Calculated properties

the aqueous cleavage of the Si-O bond of Si(CH3)(OH)2-OSiH3 (a cluster model of a low-k organosilicate) by F⁻, 3 further explicit waters, etchant at 1 mol/L, associative path by B3LYP-D4/C-PCM (remark: this method missed its lab check) → G(top) − G(bottom) at 25 °C for the two points that set the ωB97M-V barrier 80.3 kJ/mol
the aqueous cleavage of the Si-O bond of SiF3-OSi(CH3)3 (a cluster model of a silylated oxide or low-k film) by H3PO4, 3 further explicit waters, etchant at 1 mol/L, associative path by B3LYP-D4/C-PCM (remark: this method missed its lab check) → G(top) − G(bottom) at 25 °C for the two points that set the ωB97M-V barrier 54.7 kJ/mol
aqueous cleavage of the Si-Si bond of Si(OSiH3)(SiH3)2-SiH3 (a cluster model of silicon under its native oxide) by water, 3 additional explicit water molecules, pure water, associative mechanism by B3LYP-D4/C-PCM (remark: this method missed its lab check; a lower path may exist) → G(top) − G(bottom) at 25 °C for the two points that set the ωB97M-V barrier 122.3 kJ/mol
aqueous etch step in which F⁻ breaks the Si-O bond of Si(OH)₃-OH, plus 3 explicit H2O, etchant conc. 1 M, proceeding associatively by B3LYP-D4/C-PCM (remark: this method missed its lab check) → G(top) − G(bottom) at 25 °C for the two points that set the ωB97M-V barrier 81.8 kJ/mol
wet-etch step in which HBr in water breaks the Ga-As bond of the GaAs cluster model Ga(OH)₂(H₂O)-AsH₂, via initial addition of the incoming ligand to the metal, 1 M etchant as a preformed complex, 3 added explicit waters by B3LYP-D4/C-PCM (remark: this method missed its lab check; the metal has fewer neighbors than in many solids, so may react far more easily than its film; the metal may hold too few waters; ωB97M-V's barriers on metals are below measured ones) → G(top) − G(bottom) at 25 °C for the two points that set the ωB97M-V barrier 72.6 kJ/mol
aqueous cleavage of the B-N bond of B(OH)2-NHB(NH2)2 (a cluster model of boron nitride) by HF, plus 3 explicit H2O, etchant conc. 1 M, proceeding associatively by B3LYP-D4/C-PCM (remark: this method missed its lab check) → G(top) − G(bottom) at 25 °C for the two points that set the ωB97M-V barrier 54.8 kJ/mol
aqueous cleavage of the Si-O bond of Si(OH)3-OB(OH)3⁻ (a cluster model of borosilicate glass) by water (helped by H3PO4), plus 3 explicit H2O, etchant conc. 1 M, proceeding associatively by B3LYP-D4/C-PCM (remark: this method missed its lab check) → G(top) − G(bottom) at 25 °C for the two points that set the ωB97M-V barrier 93.2 kJ/mol
the aqueous cleavage of the Si-O bond of Si(CH3)2(OH)-OSi(OH)3 (a cluster model of a low-k organosilicate) by HF, 3 further explicit waters, etchant at 1 mol/L, associative path by B3LYP-D4/C-PCM (remark: this method missed its lab check) → G(top) − G(bottom) at 25 °C for the two points that set the ωB97M-V barrier 83.4 kJ/mol
the aqueous cleavage of the Si-Si bond of Si(OSiH3)(SiH3)2-SiH3 (a cluster model of silicon under its native oxide) by HF, 3 further explicit waters, etchant at 1 mol/L, associative path by B3LYP-D4/C-PCM (remark: this method missed its lab check) → G(top) − G(bottom) at 25 °C for the two points that set the ωB97M-V barrier 117.5 kJ/mol
aqueous germanium–germanium bond oxidation in the Ge(OH)₃–GeH₃ cluster model of Ge with HO₂⁻ as the oxidant, 3 additional explicit water molecules, 1 M etchant, stepwise oxidation by B3LYP-D4/C-PCM (remark: this method missed its lab check; ωB97M-V's barriers for Ge and SiGe are far above those from measured etch rates) → G(top) − G(bottom) at 25 °C for the two points that set the ωB97M-V barrier 61.6 kJ/mol
Si-Si scission by OH⁻(aq) (Si model cluster: SiH₂(SiH₃)-SiH₃), plus 3 explicit H2O, etchant conc. 1 M, proceeding associatively by B3LYP-D4/C-PCM (remark: this method missed its lab check) → G(top) − G(bottom) at 25 °C for the two points that set the ωB97M-V barrier 77.6 kJ/mol
the aqueous cleavage of the Si-N bond of Si(OH)3-NHCH3 (a cluster model of SiCN) by HF, 3 further explicit waters, etchant at 1 mol/L, associative path by B3LYP-D4/C-PCM (remark: this method missed its lab check; ωB97M-V's Si-N barriers are far below those from measured etch rates) → G(top) − G(bottom) at 25 °C for the two points that set the ωB97M-V barrier 17.7 kJ/mol
aqueous-phase oxidation of Ga(OH)₂(H₂O)-AsH₂ (a cluster representing GaAs) at the Ga-As bond by the HO₂⁻ ion, 3 additional explicit water molecules, 1 M etchant, stepwise oxidation by B3LYP-D4/C-PCM (remark: this method missed its lab check; leaves out a competing branch in which the oxidant splits; B3LYP-D4 and ωB97M-V disagree, so the saddle may be misplaced; the metal has fewer neighbors than in many solids, so may react far more easily than its film; the metal may hold too few waters; ωB97M-V's barriers on metals are below measured ones) → G(top) − G(bottom) at 25 °C for the two points that set the ωB97M-V barrier 70.6 kJ/mol
the aqueous cleavage of the In-O bond of [In(OH)3-OSi(OH)3]⁻ (a cluster model of a silicate of In) by HCl, 3 further explicit waters, etchant at 1 mol/L, its parts already together, a path on which the metal first binds the new group by B3LYP-D4/C-PCM (remark: this method missed its lab check; the metal has fewer neighbors than in many solids, so may react far more easily than its film; the metal may hold too few waters; ωB97M-V's barriers on metals are below measured ones; forms with a further bridge, which can be much lower, were left out) → G(top) − G(bottom) at 25 °C for the two points that set the ωB97M-V barrier 28.4 kJ/mol
the aqueous cleavage of the Si-N bond of Si(NH2)2F-NHSiH3 (a cluster model of silicon nitride) by acid hydrolysis with H3O⁺, 3 further explicit waters, etchant at 1 mol/L, associative path by B3LYP-D4/C-PCM (remark: this method missed its lab check; probably overstates the barrier, as another protonated group would leave first; ωB97M-V's Si-N barriers are far below those from measured etch rates) → G(top) − G(bottom) at 25 °C for the two points that set the ωB97M-V barrier 38.2 kJ/mol
aqueous cleavage of the Ge-O bond of GeH(GeH3)2-OH (a cluster model of germanium) by HF2⁻, plus 3 explicit H2O, etchant conc. 1 M, proceeding associatively by B3LYP-D4/C-PCM (remark: this method missed its lab check) → G(top) − G(bottom) at 25 °C for the two points that set the ωB97M-V barrier 53.1 kJ/mol
aqueous Ge-Si oxidation by CH3CO3H (SiGe cluster model: GeHF₂-SiH₃), 3 additional explicit water molecules, 1 M etchant, stepwise oxidation by B3LYP-D4/C-PCM (remark: this method missed its lab check; ωB97M-V's barriers for Ge and SiGe are far above those from measured etch rates) → G(top) − G(bottom) at 25 °C for the two points that set the ωB97M-V barrier 74.9 kJ/mol
aqueous cleavage of the Si-Si bond of SiH(OH)-SiH2 in the ring SiH(OH)(SiH2)3 (a cluster model of amorphous silicon) by HF, plus 3 explicit H2O, etchant conc. 1 M, proceeding associatively by B3LYP-D4/C-PCM (remark: this method missed its lab check) → G(top) − G(bottom) at 25 °C for the two points that set the ωB97M-V barrier 60.0 kJ/mol
aqueous cleavage of the Si-N bond of SiCl(OH)2-NHSiH3 (a cluster model of nitride with leftover Cl) by water (helped by H3PO4), plus 3 explicit H2O, etchant conc. 1 M, proceeding associatively by B3LYP-D4/C-PCM (remark: this method missed its lab check; ωB97M-V's Si-N barriers are far below those from measured etch rates) → G(top) − G(bottom) at 25 °C for the two points that set the ωB97M-V barrier 48.1 kJ/mol
the aqueous cleavage of the Si-O bond of Si(OSiH3)F2-OSiH3 (a cluster model of SiO2) by HF with acetic acid, 3 further explicit waters, etchant at 1 mol/L, its parts already together, associative path by B3LYP-D4/C-PCM (remark: this method missed its lab check) → G(top) − G(bottom) at 25 °C for the two points that set the ωB97M-V barrier 46.2 kJ/mol
aqueous cleavage of the Si-Si bond of Si(BH3⁻)(SiH3)(OH)-SiH3 (a cluster model of silicon with boron) by water, direct pathway with no adduct intermediate, in pure water, 3 extra water molecules treated explicitly by B3LYP-D4/C-PCM (remark: this method missed its lab check) → G(top) − G(bottom) at 25 °C for the two points that set the ωB97M-V barrier 122.8 kJ/mol
the aqueous cleavage of the Si-O bond of Si(OSiH3)2F-OSiH3 (a cluster model of SiO2) by two HF, 3 further explicit waters, etchant at 1 mol/L, its parts already together, associative path by B3LYP-D4/C-PCM (remark: this method missed its lab check) → G(top) − G(bottom) at 25 °C for the two points that set the ωB97M-V barrier 67.3 kJ/mol
the aqueous cleavage of the Si-N bond of Si(SiH3)2(NH2)-NHSiH3 (a cluster model of silicon-rich nitride) by acid hydrolysis with H3O⁺, 3 further explicit waters, etchant at 1 mol/L, associative path by B3LYP-D4/C-PCM (remark: this method missed its lab check; ωB97M-V's Si-N barriers are far below those from measured etch rates) → G(top) − G(bottom) at 25 °C for the two points that set the ωB97M-V barrier 43.6 kJ/mol
the aqueous cleavage of the Si-N bond of Si(NH2)2-NH in the ring Si(NH2)2NH(SiH2NH)2 (a cluster model of silicon nitride) by HF with H3O⁺, 3 further explicit waters, etchant at 1 mol/L, its parts already together, associative path by B3LYP-D4/C-PCM (remark: this method missed its lab check; probably overstates the barrier, as another protonated group would leave first; another path, with a much lower barrier, may be taken instead; ωB97M-V's Si-N barriers are far below those from measured etch rates) → G(top) − G(bottom) at 25 °C for the two points that set the ωB97M-V barrier 22.1 kJ/mol